Simulation summary

Formula  Case  Theory  Remark  Result
amorphous In-Zn oxide (In:Zn = 5:1)  In atom (bonded to 6 O; 2.21 Å from the defect) at an O vacancy (charge +2; the missing O was bonded to 4 In; nearest metals In at 2.1 Å, In at 2.2 Å, In at 2.3 Å, In at 2.3 Å and In at 3.4 Å)  HSE06 on r2SCAN geometries  such values missed their lab check, which had only other elements; a learned potential made the glass; includes a lasting rearrangement of the glass  ¹¹⁵In NQCC (C_Q) 181 MHz
a-In-Ga-O (cation ratio In:Ga = 3:1)  In atom (bonded to 6 O; 3.21 Å from the defect) at an O vacancy (charge 0; the missing O was bonded to 1 In and 2 Ga; nearest metals Ga at 1.6 Å, Ga at 1.9 Å, In at 2.0 Å, Ga at 3.2 Å and In at 3.2 Å)  HSE06 on r2SCAN geometries  such values missed their lab check, which had only other elements; a learned potential made the glass  ¹¹⁵In NQCC (C_Q) -282 MHz
a-InGaZnO₄  In atom (with a share of the trapped electrons; neighbours O at 2.18, 2.18, 2.27 and 2.27 Å; H at 2.28 Å; nearest metal Zn at 2.86 Å; 1.87 Å from the defect) at an O vacancy holding one H (charge -1; as H on metal; the missing O was bonded to 1 In, 1 Ga and 1 Zn; nearest metals In at 1.9 Å, Ga at 2.1 Å, Zn at 2.1 Å, Ga at 2.8 Å and Ga at 3.2 Å)  HSE06 on r2SCAN geometries  such values missed their lab check, which had only other elements; a learned potential made the glass; it may ionize in a larger cell; metals trap two of the electrons, and in HSE06 such forms are almost never as stable as charge +1  ¹¹⁵In NQCC (C_Q) 244 MHz; EFG tensor asymmetry 0.32
amorphous In-Ga-Zn oxide (In:Ga:Zn = 2:1:1)  In atom (bonded to 5 O; 3.94 Å from the defect) at an O vacancy (charge +2; the missing O was bonded to 1 In, 1 Ga and 2 Zn; nearest metals Zn at 1.9 Å, In at 2.4 Å, Zn at 2.8 Å, Ga at 2.8 Å and Ga at 3.6 Å)  LAK on r2SCAN geometries  such values missed their lab check, which had only other elements; a learned potential made the glass; includes a lasting rearrangement of the glass  ¹¹⁵In NQCC (C_Q) 245 MHz
a-In₂O₃  In atom (neighbours O at 2.03, 2.12, 2.26 and 2.27 Å; H at 1.74 Å; nearest metal In at 3.15 Å; 1.74 Å from the defect) at an O vacancy holding two H (charge 0; as two H on metals; the missing O was bonded to 4 In; nearest metals In at 2.1 Å, In at 2.4 Å, In at 2.7 Å, In at 2.8 Å and In at 3.5 Å)  LAK on r2SCAN geometries  such values missed their lab check, which had only other elements; a learned potential made the glass; includes a lasting rearrangement of the glass  ¹¹⁵In NQCC (C_Q) -458 MHz; EFG tensor asymmetry 0.37
amorphous multicomponent oxide with In, Ga and Zn cations in a mole ratio of 10:1:1  In atom (bonded to 5 O; 3.18 Å from the defect) at an O vacancy (charge 0; the missing O was bonded to 3 In; nearest metals In at 1.8 Å, In at 1.8 Å, In at 3.0 Å, In at 3.2 Å and In at 3.5 Å)  HSE06 on r2SCAN geometries  such values missed their lab check, which had only other elements; a learned potential made the glass  ¹¹⁵In NQCC (C_Q) 184 MHz
amorphous multicomponent oxide with In, Ga and Zn cations in a mole ratio of 1:1:2  In atom (bonded to 5 O and 1 H; to 6 O without the defect; 2.28 Å from the defect) at an O vacancy holding two H (charge +2; as one H on metal and a hydroxyl; the missing O was bonded to 3 In and 1 Zn; nearest metals Zn at 1.9 Å, In at 2.0 Å, In at 2.3 Å, In at 2.9 Å and Zn at 3.7 Å)  r2SCAN  such values missed their lab check, which had only other elements; a learned potential made the glass  ¹¹⁵In NQCC (C_Q) -278 MHz; EFG tensor asymmetry 0.31
amorphous multicomponent oxide with In, Ga and Zn cations in a mole ratio of 4:2:3  In atom (bonded to 5 O; 3.93 Å from the defect) at an O vacancy holding one H (charge -1; as H on metal; the missing O was bonded to 1 In, 1 Ga and 2 Zn; nearest metals Ga at 1.7 Å, Zn at 2.1 Å, In at 2.5 Å, Zn at 2.9 Å and Zn at 3.5 Å)  r2SCAN  such values missed their lab check, which had only other elements; a learned potential made the glass; it may ionize in a larger cell; metals trap two of the electrons, and in HSE06 such forms are almost never as stable as charge +1  ¹¹⁵In NQCC (C_Q) 257 MHz; EFG tensor asymmetry 0.83
amorphous multicomponent oxide with In, Ga and Zn cations in a mole ratio of 2:2:1  In atom (bonded to 5 O at 2.11 to 2.18 Å), quenched sample no. 8, free of defects  r2SCAN with semicore states  such values missed their lab check, which had only other elements; a learned potential made the glass  ¹¹⁵In NQCC (C_Q) -122 MHz
a-In-Zn-O (cation ratio In:Zn = 2:1)  In atom (bonded to 5 O; to 6 O without the defect; 2.92 Å from the defect) at interstitial H (charge +1; as a hydroxyl; nearest metals In at 2.4 Å, In at 2.7 Å, In at 2.8 Å, In at 2.9 Å and In at 3.3 Å)  HSE06 on r2SCAN geometries  such values missed their lab check, which had only other elements; a learned potential made the glass  ¹¹⁵In NQCC (C_Q) 189 MHz
a-In-Zn-O (cation ratio In:Zn = 1:3)  In atom (bonded to 5 O; to 6 O without the defect; 2.31 Å from the defect) at an O vacancy (charge +2; the missing O was bonded to 2 In and 1 Zn; nearest metals In at 2.3 Å, Zn at 2.3 Å, In at 2.7 Å, Zn at 2.8 Å and Zn at 2.9 Å)  LAK on r2SCAN geometries  such values missed their lab check, which had only other elements; a learned potential made the glass  ¹¹⁵In NQCC (C_Q) -264 MHz
a-In-Ga-O (cation ratio In:Ga = 1:1)  In atom (bonded to 6 O; 3.44 Å from the defect) at interstitial H (charge +1; as a hydroxyl; nearest metals Ga at 2.5 Å, Ga at 2.6 Å, In at 2.7 Å, In at 3.0 Å and In at 3.0 Å)  LAK on r2SCAN geometries  such values missed their lab check, which had only other elements; a learned potential made the glass  ¹¹⁵In NQCC (C_Q) -110 MHz
amorphous In-Ga-Zn oxide (In:Ga:Zn = 5:1:3)  In atom (bonded to 5 O at 2.05 to 2.28 Å), defect-free, quenched sample 3  HSE06 on r2SCAN geometries  such values missed their lab check, which had only other elements; a learned potential made the glass  ¹¹⁵In NQCC (C_Q) -91 MHz
a-In-Zn-O (cation ratio In:Zn = 1:1)  In atom (bonded to 5 O; 3.10 Å from the defect) at interstitial H (charge +1; as a hydroxyl; nearest metals Zn at 2.5 Å, Zn at 2.5 Å, In at 2.8 Å, In at 2.9 Å and In at 3.1 Å)  r2SCAN  such values missed their lab check, which had only other elements; a learned potential made the glass  ¹¹⁵In NQCC (C_Q) 241 MHz; EFG tensor asymmetry 0.36
amorphous In-Ga-Zn oxide (In:Ga:Zn = 3:1:2)  In atom (bonded to 5 O and 1 H; to 6 O without the defect; 1.94 Å from the defect) at an O vacancy holding one H (charge +1; as H on metal; the missing O was bonded to 3 In and 1 Zn; nearest metals Zn at 2.0 Å, In at 2.2 Å, In at 2.5 Å, In at 2.5 Å and In at 3.6 Å)  HSE06 on r2SCAN geometries  such values missed their lab check, which had only other elements; a learned potential made the glass  ¹¹⁵In NQCC (C_Q) -147 MHz
amorphous multicomponent oxide with In, Ga and Zn cations in a mole ratio of 2:1:2  In atom (with a share of the trapped electrons; neighbours O at 2.09, 2.16, 2.26 and 2.30 Å; nearest metal Ga at 2.59 Å; 3.62 Å from the defect) at an O vacancy holding one H (charge -1; as H on metal; the missing O was bonded to 2 Ga and 1 Zn; nearest metals Zn at 1.7 Å, Ga at 1.8 Å, Ga at 2.6 Å, Zn at 2.9 Å and In at 3.2 Å)  r2SCAN  such values missed their lab check, which had only other elements; a learned potential made the glass; it may ionize in a larger cell; metals trap two of the electrons, and in HSE06 such forms are almost never as stable as charge +1; includes a lasting rearrangement of the glass  ¹¹⁵In NQCC (C_Q) 188 MHz; EFG tensor asymmetry 0.35